Computed values

Formula; System; Functional; Remark; Δφ_Bn, doped minus clean interface [eV]
Se in place of Si at the interface of Er3Si5(0001) on Si(111); 1.3×10¹⁴ per cm²; hybrid DFT (HSE06); "a coarse k-mesh; this method puts another site lower; a lone dopant may differ; an idealized interface; the same calculation in r2SCAN failed its lab check"; -0.02
Y substituting for Co at the CoSi₂(001)/Si(001) interface with a half monolayer of Co; at a coverage of 0.84 × 10¹⁴ atoms cm⁻²; DFT (r2SCAN); "another sort of site lies lower; an idealized interface; this method failed its lab check"; -0.31
Ga-doped ZrSi(001)/Si(111) interface (Ga on Si site); at a coverage of 1.95 × 10¹⁴ atoms cm⁻²; hybrid DFT (HSE06); "an idealized interface; the same calculation in r2SCAN failed its lab check"; 0.47
interfacial Te occupying the As site at the Au(001)/GaAs(001) contact; at a coverage of 1.56 × 10¹⁴ atoms cm⁻²; hybrid DFT (HSE06); "a coarse k-mesh; a lone dopant may differ; an idealized interface; the same calculation in r2SCAN failed its lab check on Si and Ge"; -0.36
interstitial H at the Pt(001)/GaN(0001) interface; at a coverage of 1.42 × 10¹⁴ atoms cm⁻²; DFT (r2SCAN); "a lone dopant may differ; an idealized interface; this method failed its lab check on Si and Ge"; -0.02
aluminum replacing silicon at the interface between type-B CoSi₂(111) and Si(111); at a coverage of 1.95 × 10¹⁴ atoms cm⁻²; hybrid DFT (HSE06); "an idealized interface; the same calculation in r2SCAN failed its lab check"; 0.02
interstitial O at the CoSi₂(001)/Si(001) interface with half a monolayer of Co; at a coverage of 1.69 × 10¹⁴ atoms cm⁻²; DFT (r2SCAN); "an idealized interface; this method failed its lab check"; 0.00
Sn-doped Ti₅Si₃(101̄1)/Si(001) interface (Sn on Si site); at a coverage of 0.56 × 10¹⁴ atoms cm⁻²; DFT (r2SCAN); "another sort of site lies lower; an idealized interface; this method failed its lab check"; -0.01
substitutional Ru on the Ni site at the NiGe(001)/Ge(001) interface; at a coverage of 1.03 × 10¹⁴ atoms cm⁻²; hybrid DFT (HSE06); "the Fermi level reaches a band edge; a coarse k-mesh; an idealized interface; the same calculation in r2SCAN failed its lab check"; 0.02
Ti₅Si₃(0001) contact on Si₀.₅Ge₀.₅(111) with Sn at the Ge or Si site of the interface; at a coverage of 1.88 × 10¹⁴ atoms cm⁻²; DFT (r2SCAN); "another sort of site lies lower; an idealized interface; this method failed its lab check"; -0.05
interstitial O at the PtSi(001)/Si(001) interface; at a coverage of 0.84 × 10¹⁴ atoms cm⁻²; DFT (r2SCAN); "another sort of site lies lower; the Fermi level reaches a band edge; an idealized interface; this method failed its lab check"; 0.02
Si→N substitution at the NiSi(001)/Si(001) junction interface; at a coverage of 1.12 × 10¹⁴ atoms cm⁻²; DFT (r2SCAN); "another sort of site lies lower; a nearly equal site gives another shift; an idealized interface; this method failed its lab check"; -0.09
W-for-Ti substitution at the C49-TiSi₂(010)//Si(001) interface; at a coverage of 1.69 × 10¹⁴ atoms cm⁻²; hybrid DFT (HSE06); "an idealized interface; the same calculation in r2SCAN failed its lab check"; -0.04
Te-doped NiSi(100)/Si(111) interface (Te on Si site); at a coverage of 1.3 × 10¹⁴ atoms cm⁻²; hybrid DFT (HSE06); "an idealized interface; the same calculation in r2SCAN failed its lab check"; -0.05
Ga impurity on the Si site at the interface between C54-phase TiSi₂(010) and Si(001); at a coverage of 0.67 × 10¹⁴ atoms cm⁻²; DFT (r2SCAN); "an idealized interface; this method failed its lab check"; 0.01
interfacial O interstitial, NiGe(010) on Ge(001); at a coverage of 1.55 × 10¹⁴ atoms cm⁻²; DFT (r2SCAN); "another sort of site lies lower; the Fermi level reaches a band edge; an idealized interface; this method failed its lab check"; -0.04
Si→Al substitution at the Pt₂Si(001)/Si(001) junction interface; at a coverage of 0.84 × 10¹⁴ atoms cm⁻²; DFT (r2SCAN); "an idealized interface; this method failed its lab check"; 0.09